Computed values

TM predicts that Ta4FeP [#124] has a density of states within about 0.4 eV of the Fermi energy of 0.806 states/eV per atom.